Simulation summary

Within r2SCAN+rVV10, the reaction O-H* + Ru(acac)2(CO)2 → O-Ru(acac)(CO)2* + Hacac (Ru(acac)2(CO)2 = bis(acetylacetonato)dicarbonylruthenium) on O-terminated TiN(111) with 1 ML O on the sites of the next N layer and H on 1/3 of the O atoms (1.62 nm² cell) (remark: this method missed its lab check on barriers; from a constrained structure, not a true saddle; its electronic state is in doubt) is found to have an activation barrier (from the adsorbed state) of 0.72 eV and a transition-state energy (relative to the separated reactants) of -0.35 eV.